compound	system	theory	remark	adsorbate-induced VL shift vs. the surface before adsorption [eV]
α-cristobalite SiO2(101) with 4.9 single silanols per nm²	adsorbed product of the step O-Si(nPr)(OMe)2* + H2O → O-Si(nPr)(OH)(OMe)* + MeOH (earlier: Si(nPr)(OMe)3 binds at O-H and loses OMe as MeOH), coverage 0.61 per nm²	r2SCAN on r2SCAN+rVV10 geometries	the product may have lower forms	-0.28
clean Si(100)-p(2×2) surface with asymmetric dimers	reacted HF (split into F (on Si) and H (on Si)), adsorbed at a surface density of 0.85 × 10¹⁴ per cm²	r2SCAN on r2SCAN+rVV10 geometries	other products may be lower	0.11
hydroxylated monoclinic HfO₂(-111) surface (2.3 terminal OH/nm², 2.3 bridging OH/nm²)	intact adsorbed SiMe3(NHSiMe3), adsorbed at a surface density of 0.76 × 10¹⁴ per cm²	r2SCAN on r2SCAN+rVV10 geometries	-	-0.63
hydroxylated α-Al₂O₃(0001) surface with 15.3 bridging OH groups per nm²	intact adsorbed SnBr4, adsorbed at a surface density of 0.73 × 10¹⁴ per cm²	r2SCAN on r2SCAN+rVV10 geometries	a bond of the surface opens	1.20
bare AlN(10-10) surface	intact adsorbed HNMe2, adsorbed at a surface density of 1.08 × 10¹⁴ per cm²	r2SCAN on r2SCAN+rVV10 geometries	-	-0.97
amorphous Si₃N₄ with NH₂ and NH surface densities of 4.3 and 4.3 nm⁻², respectively	intact adsorbed SiCl4, adsorbed at a surface density of 0.86 × 10¹⁴ per cm²	r2SCAN on r2SCAN+rVV10 geometries	one small patch, and a learned potential made the glass; the surface is metastable, as it has a lower form; a bond of the surface opens	1.58
ZrO₂(-111) (monoclinic, hydroxylated, bridging OH at 4.5 nm⁻²)	adsorbed product of the step O-H* + O-Hf(C5H5)(NMe2)2* → (O)2Hf(C5H5)(NMe2)* + HNMe2 (earlier: HfCp(NMe2)3 binds at O-H and loses NMe2 as HNMe2), adsorbed at a surface density of 0.75 × 10¹⁴ per cm²	r2SCAN on r2SCAN+rVV10 geometries	the product may have lower forms	-0.27
H:Si₀.₅Ge₀.₅(100)-(2×1) with both atoms of every dimer singly H-terminated	reacted SiF2 (inserted into a surface Ge-Si bond), adsorbed at a surface density of 0.82 × 10¹⁴ per cm²	r2SCAN on r2SCAN+rVV10 geometries	one random arrangement of the alloy; other products may be lower	0.34